With DFT (r2SCAN), we obtain for a (1 1 0) slab of RuNiHf2Sb2 (space group I-42d, no. 122) (RuNiHf2Sb2-terminated, with RuNiHf2Sb2 beneath) a surface energy γ of 1.77 J/m².